[LAK with a full core hole on r2SCAN geometries] InGaZnO4 in a low-density amorphous state at 4.75 g/cm³, O atom (of a hydroxyl; neighbours In at 2.20 Å (which has 4 O), In at 2.25 Å (5 O), In at 2.34 Å (6 O); H at 0.972 Å; 0.97 Å from the defect) at interstitial H (charge +1; as a hydroxyl; nearest metals In at 2.5 Å, In at 2.6 Å, In at 2.7 Å, Zn at 2.9 Å and Ga at 3.2 Å), convolved with a 1 eV broadening function, energies calibrated on the observed peak of ZnO (remark: such values missed their lab check; a learned potential made the glass): O K-edge absorption onset at a cross section of 0.25 Mb = 533.39 eV, centre of gravity of the oxygen K-edge X-ray absorption spectrum over 528–548 eV = 538.99 eV, photon energy of the 1st of 2 absorption maxima at the oxygen K edge = 535.2 eV, position of the 2nd of 2 oxygen K-edge absorption peaks = 538.2 eV